| Formula | Space group | Functional | Result |
|---|---|---|---|
| orthorhombic Al₇Pd | Cmcm | r²SCAN | perceptual lightness L* 94; CIE a* 0.00; CIE 1976 b* coordinate 0.00; chroma in the CIE L*a*b* colour space 0.00 |
| monoclinic LaAgC₂O₆ | C2/c | r²SCAN | average net Bader charge per Ag atom 0.71 e; average net Bader charge per La atom 2.32 e; average net Bader charge per C atom 2.37 e; average net Bader charge per O atom -1.29 e |
| monoclinic EuYAl₆B₈O₂₄ | C2 | r²SCAN | Eu local moment 5.98 Bohr magnetons |
| cubic Al₄Pt₁₃Y₆ | Im3̄m | r²SCAN | ε″ (interband, 0.5 eV) 60; ε″ (interband, 0.75 eV) 37; ε″ (interband, 1 eV) 32; ε″ (interband, 1.25 eV) 41; ε″ (interband, 1.5 eV) 32; ε″ (interband, 2 eV) 13 |
| tetragonal GaNi₄Ti₃ | P4/mmm | r²SCAN | ΔEf -0.40 eV per atom |
| orthorhombic AgCaO₂ | Pmma | r²SCAN | minimum silver–oxygen bond distance d_min 2.11 Å; minimum calcium–oxygen bond distance d_min 2.32 Å |
| monoclinic MoICl₃ | Cc | r²SCAN+U+rVV10 | ΔEf -0.88 eV per atom |
| trigonal Zn₂Au₂LaCa | P3̄m1 | r²SCAN | EFG Vzz (Ca) -0.92 ×10²¹ V/m²; EFG asymmetry parameter η at the Ca site 0.00; Ca quadrupolar coupling constant CQ (absolute value) 0.911 MHz; highest nuclear quadrupole resonance frequency of calcium 0.195 MHz; EFG Vzz (La) -5.73 ×10²¹ V/m²; EFG asymmetry parameter η at the La site 0.00 |